{"formula": "OH-terminated amorphous Ta₂O₅ (4.7 OH/nm²)", "case": "reaction O-Ta(NMe2)4* + H2O → O-Ta(NMe2)3(OH)* + HNMe2 (co-reactant's ligand exchange; following O-H* + Ta(NMe2)5 → O-Ta(NMe2)4* + HNMe2; the grafted Ta is bonded to one O and one OH of the surface), 1.27 nm² simulation cell", "xc": "r²SCAN+rVV10", "remark": "one patch of a glass that a learned potential made", "lower bound on the TS imaginary frequency [1/cm]": 199}
{"formula": "HfS₂, P-3m1 phase, with 4.17% of Hf replaced by V (6.2 × 10^20 cm^-3)", "case": "bulk layered material, ordered neutral dopants, lattice constants fixed at pristine r2SCAN+rVV10 values, SOC neglected", "xc": "r²SCAN on r²SCAN+rVV10 geometries", "remark": "not checked against measurements", "V share of the CB edge [%]": 10, "spin splitting at the bottom of the conduction band (E_minority − E_majority) [eV]": -0.090}